Simulation summary

crystal & space group & theory & remark & energy of mixing ΔE$_{mix}$ (reference states: BaLaF$_5$ and SrLaF$_5$, both in space group C2/c) [meV/atom] \\
\hline
ordered Ba$_{0.5}$Sr$_{0.5}$LaF$_5$ & C2 & HISS+SOC & doubtful: the cell and its end members may not have kept one structure & 2.618 \\